DFT results

We ran r²SCAN on PmGdV2O8 [I-4m2] and found that its electron mass (in the ab plane) is 1.3 m_e and its electron mass (along c) is 0.96 m_e. When VBaCsSe4 [P2_1/m, monoclinic] is calculated with r²SCAN+rVV10, the electron mass (along b) is 2.4 m_e, the electron mass (at 6° from a) is 3.6 m_e and the electron mass (at 6° from the normal to the ab plane) is 5.4 m_e. We ran r²SCAN+rVV10 on Cs3ZnNO3I4 [Pnma, orthorhombic] and found that its electron mass (along a) is 11 m_e, its electron mass (along c) is 18 m_e and its electron mass (along b) is 29 m_e. When PtLa2BaO5 [P4/mbm, tetragonal] is calculated with r²SCAN, the electron mass (in the ab plane) is 0.66 m_e and the electron mass (along c) is 1.3 m_e. We ran r²SCAN+rVV10 on Cu2CaK2Cl6 [C2/m, monoclinic] and found that its electron mass (along b) is 0.46 m_e, its electron mass (at 8° from a) is 0.54 m_e and its electron mass (at 8° from the normal to the ab plane) is 0.64 m_e. When SrPbHgO2Cl2 [Cm] is calculated with r²SCAN, the electron mass (at 4° from the normal to the ab plane) is 0.64 m_e, the electron mass (along b) is 0.69 m_e and the electron mass (at 4° from a) is 1.3 m_e. We ran r²SCAN on GaTaO4 [I41md] and found that its electron mass (in the ab plane) is 1.5 m_e and its electron mass (along c) is 0.54 m_e. When FrReF6 [R-3m] is calculated with r²SCAN, the electron mass (in the ab plane) is 15 m_e and the electron mass (along c) is 16 m_e. We ran r²SCAN on olivine magnesium orthogermanate and found that its electron mass (along c) is 0.37 m_e, its electron mass (along b) is 0.41 m_e and its electron mass (along a) is 0.44 m_e. When β-FeKSiO4 is calculated with r²SCAN+U, the electron mass (in the ab plane) is 18 m_e. We ran r²SCAN+U on AgCoF4 [P21/c] and found that its electron mass (normal to the bc plane) is 3.3 m_e, its electron mass (along b) is 5.1 m_e and its electron mass (along c) is 37 m_e. When FeSe3O9 [Cc, monoclinic] is calculated with r²SCAN+U, the electron mass (along c) is 3.4 m_e, the electron mass (along b) is 4.2 m_e and the electron mass (normal to the bc plane) is 19 m_e.